Calculations on the (110) surface of TaMo3 (Fm-3m) (11.2 Å film) with HSE06 yield a work function of 4.6 eV.
Calculations on a (10-10) slab of hexagonal Ag3 Pt2 Sc3 (P-62m, No. 189) (slab thickness = 18.8 Å) with HSE06 yield a work function of 3.6 eV.
Calculations on a (100) slab of tetragonal Al1 Cu1 Pt2 (I4/mmm, No. 139) (slab thickness = 8.0 Å) with SOGGA yield a work function of 4.9 eV.
With r²SCAN, we obtain for a (11-20) slab of rhombohedral Ag6 Cu1 (R-3m, No. 166) (slab thickness = 5.7 Å) a work function of 4.1 eV.
Calculations on a (110) slab of cubic Hf1 Mg1 Ni1 Zn1 (F-43m, No. 216) (slab thickness = 11.1 Å) with LDA yield a work function of 4.3 eV.
Calculations on a (100) surface slab of Ca1 In1 N1 (~11 Å thick, indexed on the ordered crystal's axes, outermost In replaced by Ag) with r²SCAN yield a work function of 3.4 eV.
Calculations on the (101) surface of MgHf2Ir3 (P4/mmm) (9.0 Å film) with LDA yield a work function of 3.5 eV.
With HSE12s, we obtain for a (001) surface slab of Ag2 Al4 La3 (~8 Å thick, indexed on the ordered crystal's axes, outermost Al replaced by Zn) a work function of 3.0 eV.
Calculations on the (100) surface of La2Cu2O5 (Pbam) (10.8 Å film) with r²SCAN+SOC yield a work function of 3.4 eV.
Calculations on a (001) slab of orthorhombic Ba1 Ca2 Sn1 (Cmcm, No. 63) (slab thickness = 4.5 Å) with rev-vdW-DF2 yield a work function of 2.5 eV.
Calculations on a (010) surface slab of Bi7 La3 (t ≈ 13 Å, outermost Bi atoms replaced with As) with PBEsol yield a work function of 3.3 eV.
With r²SCAN, we obtain for a (110) surface slab of nickel selenide (t ≈ 9 Å, outermost Se atoms replaced with S) a work function of 4.9 eV.
Calculations on a (010) slab of monoclinic Co1 Ge1 Sc2 Si1 (C2/m, No. 12) (slab thickness = 5.9 Å) with r²SCAN yield a work function of 4.0 eV.
Calculations on a (100) slab of tetragonal As2 Ca1 Fe1 Ni1 (I-4m2, No. 119) (slab thickness = 6.0 Å) with WC (remark: not the ground state) yield a work function of 3.6 eV.
Calculations on a (001) slab of tetragonal Fe1 Pt2 (I4/mmm, No. 139) (slab thickness = 11.3 Å) with HSEsol (remark: doubtful) yield a work function of 5.2 eV.
With HSE06, we obtain for a (100) surface slab of Mg1 Pd1 Sr1 (t ≈ 8 Å, outermost Pd atoms replaced with Ni) a work function of 3.5 eV.